Simulation summary

amorphous InGaZnO4 quenched at 3 K/ps, O atom (bonded to 3 In and 1 Ga; 3.86 Å from the defect) at an O vacancy (charge 0; the missing O was bonded to 2 In, 1 Ga and 1 Zn; nearest metals Zn at 1.5 Å, In at 1.9 Å, Ga at 2.1 Å, In at 3.0 Å and Ga at 3.6 Å) | HSE06 on r2SCAN geometries (remark: such values missed their lab check; a learned potential made the glass; includes a lasting rearrangement of the glass) | C_Q(¹⁷O) -2.59 MHz